Calculated properties

We ran DFT-HSE06 on Mo2RhNi (P4/mmm) and found that its DOS near E_F (about ±0.4 eV) is 0.649 states/eV per atom.
We ran DD-RSH-CAM on Sr4Zn3HgO8 (R-3m) and found that its calculated E_g is 5.42 eV.
When a neutral missing oxygen atom (v_O) (site 4 of 12) in Al₅CdGa₅O₁₆ (Cm) (27-site supercell, all Δμ = 0 relative to the elemental phases) is calculated with DFT (LDA) (remark: doubtful: it includes the strain energy of another functional's geometry), the defect formation enthalpy ΔH_f is 5.81 eV.
We ran SevenNet-l3i5 (machine-learned potential) on the (110) surface of Co3Pt2Ni4 (C2/m) (9.7 Å film) and found that its E_surf is 2.64 J m-2.
We ran DFT-r2SCAN on the BiBr₆CdCs (112̄0) surface (P312) (thickness t = 3.6 Å) and found that its E_surf is 0.15 J m-2.
We ran DFT-PBEsol on a tantalum dopant on a uranium site (Ta_U) in CuSbU (P6₃/mmc) (substituted fraction x = 1/12) and found that its DOS near E_F (about ±0.4 eV) is 1.500 states/eV per atom, its spin polarization ratio near the Fermi energy is 22.88 %, its total magnetic moment per cell is 19.97 μ_B and its largest local magnetic moment (spin contribution) is 1.982 μ_B.
When an aluminum dopant on a zinc site (Al_Zn) (site 3 of 3) in CdO₇Zn₆ (Imm2) (substituted fraction x = 1/12) is calculated with optPBE-vdW (remark: doubtful: it includes the strain energy of another functional's geometry), the substitution energy is -3.46 eV.
When the Co₂GeNi₂Si₃ (110) surface (Fmm2) (thickness t = 11.0 Å) is calculated with PET-OMat-S (machine-learned potential), the E_surf is 1.06 J m-2.
We ran DFT-PBEsol on Al₃Ga₂P₃Sb₂ (Cm) and found that its calculated E_g is 0.57 eV.
We ran DFT-HSE06 on the MgSc₄Y₅ (101) surface (P4/mmm) (thickness t = 10.2 Å) and found that its DOS near E_F (about ±0.2 eV) is 1.138 states/eV per atom.
We ran DFT-r2SCAN on the Pd₅Rh (101) surface (P4/mmm) (thickness t = 5.3 Å) and found that its E_surf is 1.88 J m-2.
We ran DFT-PBEsol on the (101) surface of V4MoPt5 (P4/mmm) (10.6 Å film) and found that its E_surf is 2.97 J m-2.
When a hafnium dopant on a uranium site (Hf_U) in B₄ReU (Cmmm) (substituted fraction x = 1/4) is calculated with DFT-PBEsol, the substitution energy is -0.13 eV.
When the NbRu₃Ti₂ (101) surface (P4/mmm) (thickness t = 8.7 Å) is calculated with DFT-HSE06, the DOS near E_F (about ±0.2 eV) is 0.376 states/eV per atom.
When the (11-20) surface of LaCrAs2 (R-3m) (8.0 Å film) is calculated with DFT-HSE06, the DOS near E_F (about ±0.2 eV) is 0.181 states/eV per atom, the spin polarization ratio near the Fermi energy is 63.10 % and the largest local magnetic moment (spin contribution) is 3.552 μ_B.
When the Cd₅Se₄Te (100) surface (I4̄) (thickness t = 19.5 Å) is calculated with DFT-HSE06, the mean nearest-neighbour (NN) spacing is 2.614 angstrom, the distance between the top and bottom atomic planes of the slab is 19.26 angstrom and the closest atom–atom distance is 2.444 angstrom.
We ran PET-MAD-S 1.6 (machine-learned potential) on Ag₄AuIn (P1̄) and found that its cell volume per atom is 18.1 Å³ per atom.
When ZrTiSe4 (P2/m) is calculated with vdW-DF3-opt2, the DOS near E_F (about ±0.4 eV) is 0.290 states/eV per atom.
We ran LAK on a zirconium dopant on a hafnium site (Zr_Hf) in CHf₂N₄ (P3̄m1) (substituted fraction x = 1/8) and found that its calculated widest band gap in the vicinity of the Fermi level is 2.971 eV and its calculated energy gap between occupied and unoccupied states is 2.971 eV.
We ran DFT-r2SCAN on Li₂NaRh₃S₆ (R3̄) and found that its cell volume per atom is 16.5 Å³ per atom.
We ran optB88-vdW on the neutral carbon interstitial (Cᵢ) in CaCuMg (P4/nmm) (48-atom host supercell) and found that its DOS near E_F (about ±0.4 eV) is 0.580 states/eV per atom.
When AlInMg₄Pt₂ (P6̄m2) is calculated with SevenNet-0 (machine-learned potential), the lowest zone-centre optic mode frequency (negative when imaginary) is 54.63 cm⁻¹.
When a two-dimensional crystal of Br₆GePb₂ (P3̄1m) (thickness of 2 layers) is calculated with DFT (LDA), the conduction-band effective mass is 0.30 m_e.
When AlCuGaHf (Pmmm) is calculated with r²SCAN+SOC, the DOS near E_F (about ±0.4 eV) is 0.333 states/eV per atom.
We ran DFT-PBEsol on an arsenic dopant on a germanium site (As_Ge) in scheelite hafnium germanate (12.5% As-doped) and found that its total magnetic moment per cell is 1 μ_B and its largest local magnetic moment (spin contribution) is 0.179 μ_B.
We ran DFT-PBEsol on an iron dopant on an iridium site (Fe_Ir) (site 3 of 3) in Ir₃Ni₃Zr₂ (Pmmm) (16.7% Fe-doped) and found that its DOS near E_F (about ±0.4 eV) is 0.801 states/eV per atom, its spin polarization ratio near the Fermi energy is -18.49 %, its total magnetic moment per cell is 3.418 μ_B and its largest local magnetic moment (spin contribution) is 2.244 μ_B.
When a neutral yttrium-on-copper antisite defect (Y_Cu) in CuNiYZn (R3m) (32-atom host supercell) is calculated with DFT-HSE06, the DOS near E_F (about ±0.4 eV) is 0.499 states/eV per atom.
When a neutral platinum-on-silver antisite defect (Pt_Ag) in AgPt₂S₃ (P3̄m1) (36-site supercell, all Δμ = 0 relative to the elemental phases) is calculated with DFT-PBEsol, the defect formation enthalpy ΔH_f is 0.94 eV.
When ZrPt2S2Se4 (Cm) is calculated with PET-MAD-S 1.6+D3(BJ) (machine-learned potential), the enthalpy of formation is -0.86 eV/atom.
We ran DFT-r2SCAN on yttrium(III) selenide (Y₂Se₃) (Fddd) and found that its enthalpy of formation is -2.21 eV/atom.
When S₄Sc₂Sr (Cmcm) is calculated with DFT-r2SCAN, the theoretical density is 3.326 g/cm^3, the mean nearest-neighbour (NN) spacing is 2.611 angstrom, the a-axis length is 3.812 angstrom, the b-axis lattice constant is 12.41 angstrom, the lattice parameter c is 12.90 angstrom and the average distance d_avg from S to the 2 nearest atoms is 2.588 angstrom.
We ran PET-OMat-S (machine-learned potential) on the (110) surface of Au4Ag5 (I4/mmm) (6.1 Å film) and found that its E_surf is 0.80 J m-2.